crystal; case; functional; remark; result
bare Cu(111) surface; "surface Cu atom (bonded to 9 Cu, and to Cl and W of the adsorbate; 0.1 Å above the adsorbate-free surface's top heavy atom; one of 3 alike) beside the adsorbed product of the step WCl5 → WCl4* + Cl*, coverage 1.14 per nm²"; r²SCAN ΔSCF on r²SCAN+rVV10 geometries; "its lab check passed, but had no case like this; may be in another magnetic state; the product may have lower forms"; "Cu 2p3/2 core-level binding energy relative to E_F (calibrated against one experimental peak) 932.26 eV; Cu 2p3/2 BE shift from the substrate signal -0.55 eV; Cu 2p3/2 CLS in the initial-state approximation, relative to the substrate peak -0.26 eV; final-state component of the Cu 2p3/2 CLS (referenced to the substrate line) -0.29 eV"
bare Ir(111); "surface Ir atom (bonded to H and 9 Ir; level with the adsorbate-free surface's top heavy atom; one of 2 alike) beside the adsorbed product of the step NMe2* → MeN=CH2* + H* (earlier: NMe2 is adsorbed alone), coverage 0.98 per nm²"; RPBE ΔSCF on r²SCAN+rVV10 geometries; "its lab check passed, but had no case like this; the product may have lower forms"; "Ir 4f7/2 core-level binding energy relative to E_F (calibrated against one experimental peak) 60.28 eV; Ir 4f7/2 BE shift from the substrate signal -0.53 eV"
amorphous gallium zinc oxide with an atomic Ga:Zn ratio of 2:1; "Zn atom (bonded to 4 O; 4.00 Å from the defect) at interstitial H (charge -1; as a hydroxyl; nearest metals Ga at 2.5 Å, Ga at 2.7 Å, Ga at 3.1 Å, Ga at 3.3 Å and Ga at 3.3 Å)"; r2SCAN; "not checked against measurements; a learned potential made the glass; metals trap two of the electrons; includes a lasting rearrangement of the glass; without the cell's charged background, about 0.2 eV higher per unit of positive charge; with the core hole its sign may differ"; "initial-state Zn 1s binding energy relative to the average for zinc in the defect-free film -0.34 eV; defect-induced initial-state shift in the Zn 1s binding energy of the same atom -0.42 eV"
amorphous indium zinc oxide with an atomic In:Zn ratio of 1:5; "Zn atom (bonded to 4 O; to 5 O without the defect; 3.32 Å from the defect) at an O vacancy holding two H (charge 0; as two H on metals; the missing O was bonded to 2 In and 2 Zn; nearest metals Zn at 1.9 Å, In at 2.2 Å, In at 2.5 Å, Zn at 2.7 Å and Zn at 3.6 Å)"; r2SCAN; "not checked against measurements; a learned potential made the glass; with the core hole its sign may differ"; "initial-state Zn 1s binding energy relative to the average for zinc in the defect-free film 0.55 eV; defect-induced initial-state shift in the Zn 1s binding energy of the same atom 0.27 eV"
Si(111), with one H on each top Si atom; etch step (*Si)3Si• + C2F6(g) → (*Si)3SiF + CF3(CF2)(g) (the dangling bond taking F from C2F6), 1.15 nm² cell; HSE06-D3(BJ)//r²SCAN+rVV10 with a ωB97M-V cluster correction; "r2SCAN+rVV10 missed its lab check on barriers; semilocal DFT tends to lower or remove radicals' barriers"; "activation barrier relative to the adsorbed reactants 1.43 eV; TS energy relative to isolated reactants 1.28 eV; ΔE‡_rev (adsorbed products → TS) 1.91 eV; effective barrier (largest energy rise from an earlier to a later state along the pathway, including desorption) 1.43 eV"
amorphous Ta3N5; reaction Ta-N + H2 → Ta-H + H-N of one molecule with one Ta-N bond, at one 2.2 Å bond picked for a low transition state, with the attacked Ta bonded to 6 N, and the leaving N to 4 Ta at angles of 96°, 98° and 160° to the bond; r²SCAN+rVV10; a learned potential made the glass; "calculated Γ-point band gap of the cell before the molecule is introduced 1.62 eV; calculated E_g(Γ) of the cell in the reactant complex 1.63 eV"
rhombohedral Bi2Te3; B substituting for Te, on the 6c site with 3 Bi + 2 Te neighbours at a mean 3.36 Å; r²SCAN+rVV10; -; "Q_Bader(B), q = +5 0.05 e; Q_Bader(B), q = +4 0.03 e"
amorphous phase of In-Ga-Zn-O with 2:1:3 cation stoichiometry; "Ga atom (bonded to 4 O; 3.80 Å from the defect) at an O vacancy holding one H (charge -1; as H on metal; the missing O was bonded to 1 In and 2 Zn; nearest metals Zn at 1.2 Å, In at 1.8 Å, Zn at 2.0 Å, Zn at 3.2 Å and Zn at 3.3 Å)"; r2SCAN; "such values missed their lab check; a learned potential made the glass; it may ionize in a larger cell; metals trap two of the electrons, and in HSE06 such forms are almost never as stable as charge +1"; "⁷¹Ga quadrupole coupling constant (C_Q) -12.1 MHz; electric field gradient asymmetry parameter 0.61"